{"compound": "Si0.5Ge0.5(100) (2×1), H-capped on every dimer atom, with 13.1 nm⁻² of extra O added", "system": "recoil ejection of SiO2(OH)2 from the surface, kick along the outward normal to the group SiO2(OH)2 as a whole with ligands that it shared with its neighbours, which has 1 O-Ge and 1 O-Si bonds to the surface and whose Si lies 1.80 Å below the highest atom, 1.22 nm² cell at 0 K, one trajectory after a recoil of 12.43 eV, the departing fragment being the kicked atoms with any ligands that hung on them, less any that have broken away", "method": "r2SCAN molecular dynamics", "remark": "may be off, as the trajectory didn't conserve energy well", "perpendicular kinetic energy of the ejecting fragment, t = 11.8 fs [eV]": 9.52, "perpendicular kinetic energy of the ejecting fragment, t = 23.8 fs [eV]": 5.94, "perpendicular kinetic energy of the ejecting fragment, t = 40.3 fs [eV]": 2.55, "perpendicular kinetic energy of the ejecting fragment, t = 65.54 fs [eV]": 0.99, "perpendicular kinetic energy of the ejecting fragment, t = 112.96 fs [eV]": 0.45, "perpendicular kinetic energy of the ejecting fragment, t = 164.82 fs [eV]": 0.30}
{"compound": "amorphous HfO2 surface with 6.7 nm⁻² OH, modified by OH→Br replacement at 6.7 nm⁻²", "system": "recoil ejection of HfBr3 from the surface, single trajectory, E_recoil = 10.58 eV, HfBr3 with its bridging ligands kicked collectively along the outward normal, 2 Hf–O + 1 Br–Hf bonds to the surface, Hf depth 2.07 Å below the top atom, cell area 1.19 nm², 0 K, leaving fragment = kicked atoms + ligands still attached − any lost", "method": "r2SCAN molecular dynamics", "remark": "a learned potential made the glass", "perpendicular kinetic energy of the ejecting fragment, t = 26.04 fs [eV]": 8.80, "perpendicular kinetic energy of the ejecting fragment, t = 50.04 fs [eV]": 7.08, "perpendicular kinetic energy of the ejecting fragment, t = 80.04 fs [eV]": 5.80, "perpendicular kinetic energy of the ejecting fragment, t = 113.04 fs [eV]": 4.26, "perpendicular kinetic energy of the ejecting fragment, t = 149.04 fs [eV]": 3.41, "perpendicular kinetic energy of the ejecting fragment, t = 191.04 fs [eV]": 2.84}
{"compound": "OH-terminated a-InGaZnO4, reconstructed, then dosed with HF at 3.4 nm⁻²", "system": "recoil ejection of ZnF from the surface, single trajectory, E_recoil = 8.927 eV, ZnF with its bridging ligands kicked collectively along the outward normal, 3 Zn–O + 1 F–Zn bonds to the surface, Zn depth 1.29 Å below the top atom, cell area 1.16 nm², 0 K, leaving fragment = kicked atoms + ligands still attached − any lost", "method": "r2SCAN molecular dynamics", "remark": "may be off, as the trajectory didn't conserve energy well; a learned potential made the glass", "perpendicular kinetic energy of the ejecting fragment, t = 119.8 fs [eV]": 1.01, "perpendicular kinetic energy of the ejecting fragment, t = 154.3 fs [eV]": 0.45, "perpendicular kinetic energy of the ejecting fragment, t = 203.78 fs [eV]": 0.26}
{"compound": "initially clean Mo(100) with 1.3 N atoms added per nm²", "system": "recoil ejection of MoN from the surface, outward normal recoil on the MoN moiety as a whole, bridging ligands shared with neighbours included, surface coordination 9 Mo-Mo/4 N-Mo, Mo 0.60 Å down from the highest atom, 0.79 nm² surface cell, 0 K, 8.047 eV, one trajectory, ejecta defined as the kicked atoms with ligands still bound, less any that have separated", "method": "r2SCAN molecular dynamics", "perpendicular kinetic energy of the ejecting fragment, t = 190.84 fs [eV]": 0.17, "perpendicular kinetic energy of the ejecting fragment, t = 202.06 fs [eV]": 0.52}